Crystal	Space group	Case	Functional	Result
tetragonal barium tetrafluorostannate	-	-	r²SCAN	ΔH_f -3.34 eV/atom
tetragonal indium aluminum antimonide (InAlSb2)	I-42d	-	r2SCAN+rVV10	magnetic moment per atom 0.00 μB per atom
tetragonal LiSrMgGaSe4	I-4	-	r²SCAN	calculated density 4.22 g cm⁻³; cohesive energy per atom 3.70 eV/atom
La4Y2O9	C2/m	-	r²SCAN	mean atomic volume 15.5 Å³ per atom
orthorhombic LiCrSiO4	Cmcm	-	r2SCAN+U	max. atomic moment 2.42 Bohr magnetons; saturation magnetisation μ_0M_s 0.00 T; ferromagnetic stabilization energy relative to the lowest competing magnetic order -13 meV per magnetic atom
triclinic Rb16B8O21(10-1) surface	P1	-	r²SCAN	γ_surf 0.38 J m-2
tetragonal palladium platinum zinc iodide (Pd4PtZnI)	P4/mmm	face: (0 0 1)	r²SCAN	area-weighted mean surface energy from the Wulff construction 0.68 J m-2; fractional area of the dominant set of symmetry-equivalent faces on the Wulff polyhedron 51 %; flatness of the equilibrium crystal shape 2.39; equilibrium crystal shape (ECS) elongation 1; particle sphericity from the Wulff construction 0.80; energy of formation of a 5 nm nanocrystal -0.059 eV/atom
K2BiS2	P-1	-	r2SCAN+rVV10	calculated smallest direct band-gap energy E_g,dir 1.72 eV